DFT results

r2SCAN+rVV10 predicts that KBeCrTe3 (space group Cmcm) has a mean Bader charge (K) of 0.80 e, a mean Bader charge (Be) of 1.54 e, a mean Bader charge (Cr) of 1.05 e and a mean Bader charge (Te) of -1.13 e.

r2SCAN predicts that LaPt₂Sb₂ (space group #129) has a mean Bader charge (La) of 1.65 e, a mean Bader charge (Pt) of -1.13 e and a mean Bader charge (Sb) of 0.30 e.

r2SCAN gives Pd₁₄AuTe (space group #38) a mean Bader charge (Pd) of -0.02 e, a mean Bader charge (Au) of -0.19 e and a mean Bader charge (Te) of 0.51 e.

r2SCAN gives Sc₁₂Co₅Te (space group #71) a mean Bader charge (Sc) of 1.20 e, a mean Bader charge (Co) of -2.53 e and a mean Bader charge (Te) of -1.79 e.

r2SCAN predicts that Y6Ni20P13 (space group P-6) has a mean Bader charge (Y) of 1.73 e, a mean Bader charge (Ni) of 0.00 e and a mean Bader charge (P) of -0.79 e.

r2SCAN gives HfVCAs (space group #186) a mean Bader charge (Hf) of 1.77 e, a mean Bader charge (V) of 1.35 e, a mean Bader charge (C) of -1.98 e and a mean Bader charge (As) of -1.14 e.

r2SCAN gives Sc₃Ni₂In (space group #123) a mean Bader charge (Sc) of 1.45 e, a mean Bader charge (Ni) of -1.61 e and a mean Bader charge (In) of -1.12 e.

r2SCAN gives Ni₈Zn (space group #139) a mean Bader charge (Ni) of -0.04 e and a mean Bader charge (Zn) of 0.32 e.

r2SCAN+U predicts that SrZnV(PO₄)₂ (space group #2) has a mean Bader charge (Sr) of 1.71 e, a mean Bader charge (Zn) of 1.40 e, a mean Bader charge (V) of 1.55 e, a mean Bader charge (P) of 3.87 e and a mean Bader charge (O) of -1.55 e.

r2SCAN predicts that Ti3Ni4Ga (space group P4/mmm) has a mean Bader charge (Ti) of 1.37 e, a mean Bader charge (Ni) of -1.02 e and a mean Bader charge (Ga) of -0.03 e.

r2SCAN gives CuHg₂GaS₄ (space group #82) a mean Bader charge (Cu) of 0.55 e, a mean Bader charge (Hg) of 0.58 e, a mean Bader charge (Ga) of 1.30 e and a mean Bader charge (S) of -0.76 e.

r2SCAN gives Rb3VO3S (space group P21/m) a mean Bader charge (Rb) of 0.85 e, a mean Bader charge (V) of 2.09 e, a mean Bader charge (O) of -1.13 e and a mean Bader charge (S) of -1.23 e.

r2SCAN+rVV10 gives MgInSb (space group Pnma) a mean Bader charge (Mg) of 1.55 e, a mean Bader charge (In) of 0.25 e and a mean Bader charge (Sb) of -1.80 e.

r2SCAN+rVV10 gives AgBi₄Te₇ (space group #164) a mean Bader charge (Ag) of 0.22 e, a mean Bader charge (Bi) of 0.75 e and a mean Bader charge (Te) of -0.46 e.

r2SCAN predicts that CsRb₂GaO₃ (space group #12) has a mean Bader charge (Cs) of 0.81 e, a mean Bader charge (Rb) of 0.82 e, a mean Bader charge (Ga) of 1.78 e and a mean Bader charge (O) of -1.41 e.

r2SCAN gives Sr₆RuIr₂O₁₂ (space group #12) a mean Bader charge (Sr) of 1.60 e, a mean Bader charge (Ru) of 1.88 e, a mean Bader charge (Ir) of 1.75 e and a mean Bader charge (O) of -1.25 e.